Task: estimate the r2SCAN+rVV10 result for the ligand transfer F* + NbCl5 → Cl* + NbFCl4, which hands Cl to a top Hf atom (originally bonded to 6 F) on (100) surface of HfF₄ (A = 1.52 nm² per surface cell).
Answer: length of the Cl–Hf bond formed in the reaction, in the product geometry 2.30 Å